According to r²SCAN, Al substituting for Zn (5-fold site) in Sr2ScPt4Zn3 (space group C222) (1 in 9) has a substitution energy of -0.91 eV. At the GGA-PBEsol level, a Te dopant on a Se site (Te_Se) in CsHSe (space group R3m) (1 in 16) shows a substitution energy of 0.57 eV. At the PET-OMat-S (machine-learned potential) level, the (010) surface of CoPS (space group P21/c) (10.7 Å film) shows a surface energy of 1.19 J/m². According to GGA-PBEsol, Hf3MoC3N (space group Amm2) has a volume of 11.4 Å³ per atom.